copper substituted for molybdenum at the (103)[010] symmetrical tilt grain boundary in C11b-structured MoSi₂ (one impurity atom per 0.99 nm²) was studied in PBEsol (remark: not checked against measurements), where its E_seg,min (from a substitutional site in bulk MoSi₂, negative if bound) equals -0.61 eV. Sb on the Si site at the coincidence interface between tetragonal MoSi₂(110) and N-terminated TiN(111) (1 solute per 0.71 nm², 4:9 surface unit cell match, twist angle 0.1°, TiN strain 0.9% and 0.6%) was studied in r2SCAN (remark: not checked against measurements; an idealized interface, with no sites tried inside the TiN), where its E_seg,min (from a substitutional site in bulk MoSi₂, negative if bound) equals -1.77 eV.